First-principles data

Calculations on substitutional sulfur on the fluorine site in GaTlK$_2$F$_6$ (R-3) (1/18 substitution) with r2SCAN+D3(BJ) yield a net spin moment of the cell of 1 μB and a largest spin moment on one atom of 0.525 μB.
With HSE06+D3(BJ), we obtain for substitutional vanadium on the hafnium site in TiHf$_2$S$_2$Se$_4$ (P-3m1) (1/8 substitution) a net spin moment of the cell of 1.551 μB and a largest spin moment on one atom of 1.781 μB.
Calculations on substitutional hafnium on the lithium site in ferroelectric lithium niobate (R3c) (1/8 substitution) with AK13 yield a net spin moment of the cell of 3.004 μB and a largest spin moment on one atom of 0.482 μB.
With BEEF-vdW, we obtain for a neutral gallium vacancy defect (site 3 of 3) in ordered Ga$_{0.75}$Al$_{0.25}$P (P-1) (32 atoms/cell) (remark: doubtful: the moment doesn't fit the electron count, so bands are partly filled on this k-mesh) a net spin moment of the cell of 0.557 μB and a largest spin moment on one atom of 0.082 μB.